Computed values

Formula; Symmetry; Case; Theory; Remark; Result
InAl2P2As; Imm2, no. 44; lattice fixed to that of GaAl2P2As; HSE06@PBE; -; computed smallest direct gap 1.774 eV
FePtNi2; P-6m2; -1.2% uniaxial strain along [1-100]; GGA-PBE; -; "lattice constant a 2.615 Å; c-axis lattice parameter 8.405 Å; crystallographic density D_x 12.18 g/cm^3; avg. NN distance r_NN 2.515 Å; minimum first-shell coordination distance d_min of Fe 2.482 Å; maximum distance from Fe to its first-shell neighbors 2.649 Å"
AgInV2O6; P4/mmm; at 16 GPa; GGA-PBE; doubtful; largest on-site spin moment 0.046 μ_B
SnPb3; P-4m2, no. 115; -; LDA; doubtful: it includes the strain energy of another functional's geometry; heat of formation 0.27 eV atom⁻¹
SnGeSeTe; R3m, no. 160; +1% biaxial (11-20) strain at constant perpendicular cell length; LDA; doubtful; effective mass of electrons 0.37 m0
Mo2TaNbO8; Cmm2, no. 35; biaxially strained by -4.5% in the (001) plane; LDA; -; "maximum distance from O to its first-shell neighbors 2.102 Å; strain perpendicular to the (001) plane 6.388 %"
In8Se5S3; P3m1, no. 156; -; PBE+D3(BJ); without LO-TO splitting; highest optical phonon frequency at Γ 272 cm⁻¹
KTiPCl; R3m, no. 160; [0001] axis strained uniaxially by -1.5%; GGA-PBEsol; -; "near-Fermi-level density of states (DOS, window half-width ≈ 0.2 eV) 0.481 states/eV per atom; Fermi velocity averaged over the Fermi surface 0.984 10⁵ m/s; near-E_F spin polarization 86.20 %; largest on-site spin moment 0.679 μ_B; ΔE vs. the undeformed cell 1.218 meV per atom; applied uniaxial stress (σ > 0 for tension) -0.989 GPa"
TiSSe; -; 2D form; GGA-PBEsol; -; electron work function 5.52 eV
Pb2ZrTiO6 (PZT 50/50); P4/mmm, no. 123; -; HSEsol; -; computed smallest direct gap 2.801 eV
Zn2SSe; F-43m, no. 216; -; PET-MAD-S 1.6 (machine-learned potential); -; atomic volume 21.1 Å3/atom
Sn4C3Ge; P3m1, no. 156; biaxially strained by -1.5% in the (11-20) plane; PW91; -; atomic volume 19.1 Å3/atom
TiTaO4; P-4m2, no. 115; -; MACE-MPA-0 (machine-learned potential); -; atomic volume 10.5 Å3/atom
CoAg2Cu2; R3m, no. 160; biaxially strained by +0.5% in the (0001) plane; GGA-PBEsol; doubtful; ΔE vs. the undeformed cell 0.506 meV per atom
LaAgOTe; P3m1, no. 156; -; GGA-PBEsol; -; lowest optical phonon frequency at Γ (imaginary shown as negative) 51.46 cm⁻¹
In2AlAs3; P3m1, no. 156; -; SevenNet-0 (machine-learned potential); -; atomic volume 27.5 Å3/atom